Computed values

Q: What does one-shot HSE06 on r2SCAN+rVV10 orbitals and geometries give for a vacuum-separated HfO<sub>2</sub> (101) slab containing 4 cation planes and constructed from the non-centrosymmetric orthorhombic structure (space group Pca2_1) (spontaneous polarization along c, positive termination takes up 1 OH⁻ and negative termination 1 H⁺, both per 36 Å²) (remark: this method missed its lab check; sensitive to the arrangement of H; the k-mesh can miss a band edge)?
A: The ionisation potential from the bulk valence band maximum at the positively polarised face is 7.20 eV and the bulk-based ionization potential (IP) of the negative polar face is 7.33 eV.

Task: estimate the HSE06 on r2SCAN+rVV10 geometries result for a vacuum-separated ZrO<sub>2</sub> (001) slab containing 2 cation planes and constructed from the non-centrosymmetric orthorhombic structure (space group Pca2_1) (polar axis along c, F⁻ added to the positive face and F substituted for O on the negative face, 1 of each per 27 Å² cell, face polarity as cut) (remark: not checked against measurements; the film left that phase as it relaxed, and what it became depends on the search; the k-mesh can miss a band edge).
Answer: ionisation potential at the positive polar surface 9.59 eV, ionization energy of the negative polar surface 8.65 eV, E<sub>vac</sub> − E<sub>CBM</sub> at the positive polar face 4.30 eV, E<sub>vac</sub> − E<sub>CBM</sub> at the negative polar face 3.37 eV and calculated electronic band gap (counting any surface states) 5.3 eV

Task: estimate the one-shot HSE06 on r2SCAN+rVV10 orbitals and geometries result for a freestanding (010)-oriented monoclinic Hf<sub>0.5</sub>Zr<sub>0.5</sub>O<sub>2</sub> (P21/c) thin film with a thickness of 6 cation layers (1 NH<sub>3</sub> adsorbed on each side of the slab per 27 Å² cell, alternating Hf and Zr cation planes) (remark: not checked against measurements; sensitive to the arrangement of H; the k-mesh can miss a band edge).
Answer: IP (surface with the higher vacuum level) 6.97 eV, ionization potential (IP) at the face with the lower vacuum level 6.93 eV, electron affinity (EA) at the higher-vacuum-level face 1.78 eV, E<sub>EA</sub> on the low-vacuum-level side of the slab 1.74 eV and calculated electronic band gap (counting any surface states) 5.2 eV